DFT-PBEsol predicts that Ag1 Hf1 Mg4 [P4/mmm] has a mean density of states in a window of roughly ±0.2 eV centred on EF of 0.568 states/eV per atom, a Drude ħω_p (rms average over x, y and z) of 5.256 eV, an intraband plasma energy for polarisation parallel to the basal plane of 5.611 eV, a c-axis unscreened plasma energy of 4.463 eV, an orientation-averaged ρλ product of 11.47 10⁻¹⁶ Ω m² and a product of resistivity and electron mean free path in the ab plane of 10.18 10⁻¹⁶ Ω m².
optB88-vdW predicts that Pt1 S2 Sn1 Te2 [P2/m] (-2.4% uniaxial strain along [100]) has a mean atomic volume of 26.1 Å³/atom.